Compound; Symmetry; Method; Result
YbPS3; No. 14; DFT-r2SCAN; "minimum phosphorus–sulfur bond distance d_min 2.02 Å; minimum ytterbium–sulfur bond distance d_min 2.84 Å"
Zn2InTaN4; Pmn21; r2SCAN shifted to the HSE06 gap; "direct absorption onset at α = 1 μm⁻¹ 3.69 eV; calculated E_onset − E_g 0.74 eV; direct absorption onset at α = 10 μm⁻¹ 4.13 eV; α_dir(589 nm) 0.00 per μm; ideal solar cell efficiency η (thickness L = 0.5 μm, direct absorption) 0.5 %"
In8Ga3Sn4; P-4m2; DFT-r2SCAN; electronic density of states at the Fermi level N(E_F) 0.42 per eV per atom
Pd9Al2Te; No. 123; DFT-r2SCAN; "minimum palladium–aluminum bond distance d_min 2.70 Å; minimum Pd–Pd interatomic distance 2.72 Å; minimum palladium–tellurium bond distance d_min 2.79 Å"
SmOsSi3; No. 107; DFT-r2SCAN; "L* value 78; a* value -1; b* coordinate in CIELAB colour space -2; CIELAB chroma 2"
KPbFe2Br8; No. 12; r2SCAN+U+rVV10; "mean Bader effective charge Q_B of K 0.87 e; mean Bader effective charge Q_B of Pb 1.23 e; mean Bader effective charge Q_B of Fe 1.33 e; mean Bader effective charge Q_B of Br -0.60 e"
C19H12CoN4O4; Cc; r2SCAN+rVV10; "C44 8.6 GPa; C55 2.3 GPa; C66 1.9 GPa; C15 4.3 GPa; C25 1.0 GPa; C35 0.8 GPa"
SrCa2Ga3; Cmmm; DFT-r2SCAN; "minimum calcium–gallium bond distance d_min 3.14 Å; minimum strontium–gallium bond distance d_min 3.23 Å"
Cu3Ti2Ta2O12; C2/m; DFT-r2SCAN; volume per atom 10.8 Å³/atom
C6H15NO4; No. 147; r2SCAN+rVV10; C15 1.2 GPa
BaPtAuIn; No. 160; DFT-r2SCAN; "absorption cross section per particle volume (C_abs/V) for a small sphere immersed in water, 400 to 700 nm 27 μm²/μm³; absorption cross section per particle volume (C_abs/V) for a small sphere immersed in water, 700 to 1350 nm 5.7 μm²/μm³"
Mn2Ru(CN)6; P-31m; r2SCAN + SOC; "magnetic anisotropy constant K 0.12 MJ/m³; MCA energy 0.076 meV per magnetic atom"
CoPTe; No. 29; DFT-r2SCAN; "EFG V_zz (Te) 19.4 ×10²¹ V/m²; EFG asymmetry (Te) 0.09"
Y5Sn2Ge2; No. 64; DFT-r2SCAN; "minimum yttrium–germanium bond distance d_min 2.95 Å; minimum yttrium–tin bond distance d_min 3.11 Å"
LiAgMnCl4; No. 74; r2SCAN+U; "electron DOS mass m_de 0.42 m_0; effective density of states for electrons at T = 300 K 6.9e+18 cm^-3; separation between the lowest conduction band and the next one of the same spin 0.37 eV; hole effective mass 3.6 m_0; effective hole mass for density of states calculations 3.2 m_0; N_v at 300 K 1.4e+20 cm^-3"
Ba2Sb2S5; No. 46; r2SCAN+rVV10 shifted to the HSE06 gap; "index of refraction along a at a wavelength of 589 nm 3.41; real part of the refractive index for E ∥ b at 589 nm 3.18; refractive index at 589 nm for light polarized along c 3.24"
YZrSbO6; P-31c; DFT-r2SCAN; "yttrium 4d occupation number per atom 1.0; centroid of the occupied Y 4d PDOS (E_VBM = 0) -2.38 eV; zirconium 4d occupation number per atom 1.7; centroid of the occupied Zr 4d PDOS (E_VBM = 0) -2.76 eV; antimony 5s occupation number per atom 0.7; centroid of the occupied Sb 5s PDOS (E_VBM = 0) -7.24 eV"
Ta5Rh; No. 12; DFT-r2SCAN; volume per atom 17.2 Å³/atom
FeV2O6; P42nm; r2SCAN+U; m_h* (ab plane) 6.8 m_0
Sc7Sb2Te2; No. 44; DFT-r2SCAN; volume per atom 23.9 Å³/atom
Ir2InB2; I4/mmm; DFT-r2SCAN; "shear modulus G 71.9 GPa; Young's modulus of elasticity 192 GPa; Poisson ratio (ν) 0.34; mass density 13.7 g/cm³; incompressibility K 198 GPa; universal elastic anisotropy (A_U) 0.26"
Mg8AgZn2; No. 71; DFT-r2SCAN; "silver 4d occupation number per atom 9.9; centre of gravity of the occupied Ag 4d states with respect to the Fermi energy -5.43 eV; zinc 3d occupation number per atom 10; centre of gravity of the occupied Zn 3d states with respect to the Fermi energy -7.59 eV"
Nb4C2PS; P-6m2; DFT-r2SCAN; "sulfur 3p occupation number per atom 4.5; centre of gravity of the occupied S 3p states with respect to the Fermi energy -5.70 eV"
YScC; No. 156; r2SCAN+rVV10; formation enthalpy -0.42 eV atom⁻¹
KAgPuBr6; No. 163; r2SCAN+U; "magnitude of the spin contribution to the plutonium magnetic moment in the presence of SOC 3.85 Bohr magnetons; spin contribution to the total magnetic moment with SOC 3.86 μB per formula unit"
NpIBr6; No. 12; r2SCAN+rVV10; "electron DOS mass m_de 28 m_0; effective density of states for electrons at T = 300 K 3.8e+21 cm^-3; separation between the lowest conduction band and the next one of the same spin 0.00 eV; hole effective mass 7.1 m_0; effective hole mass for density of states calculations 9.6 m_0; N_v at 300 K 7.4e+20 cm^-3"
Ca2MgAsN; P4/mmm; DFT-r2SCAN; "EFG V_zz (N) 3.59 ×10²¹ V/m²; EFG asymmetry (N) 0.00; N quadrupolar coupling magnitude 1.78 MHz; frequency of the uppermost N NQR line 1.33 MHz"
KAg2OsCl8; P-1; DFT-HSE06; calculated lowest direct bandgap 0.64 eV
Au11Bi3; No. 71; DFT-r2SCAN; "gold 5d occupation number per atom 9.7; centre of gravity of the occupied Au 5d states with respect to the Fermi energy -4.37 eV; bismuth 6s occupation number per atom 2.0; centre of gravity of the occupied Bi 6s states with respect to the Fermi energy -11.12 eV; bismuth 6p occupation number per atom 3.2; centre of gravity of the occupied Bi 6p states with respect to the Fermi energy -3.73 eV"
Sc2HfAl; P4/mmm; DFT-r2SCAN; calculated energy band gap 0.00 eV
EuMnI4; P2/m; DFT-HSE06; "calculated lowest direct bandgap 2.59 eV; calculated band-gap energy (incl. SOC) 2.34 eV"
La2Rh4GeSi3; No. 115; DFT-r2SCAN; "germanium 4s occupation number per atom 1.3; centre of gravity of the occupied Ge 4s states with respect to the Fermi energy -9.14 eV; germanium 4p occupation number per atom 2.7; centre of gravity of the occupied Ge 4p states with respect to the Fermi energy -3.55 eV; silicon 3p occupation number per atom 2.7; centre of gravity of the occupied Si 3p states with respect to the Fermi energy -3.54 eV"